First-principles data

Formula & Space group & Theory & Calculated absorption edge offset above Eg [eV] & Direct absorption onset at α = 10 μm⁻¹ [eV] & Optical absorption coefficient for vertical transitions at a wavelength of 589 nm [per μm] & Ideal solar cell efficiency for a 0.5 μm thick absorber with direct absorption only [%] \\
\hline
LaCuSnTeSe2 & Cmcm & r²SCAN+rVV10 shifted to the HSE06 gap & 0.50 & 2.21 & 4.9 & 19.0 \\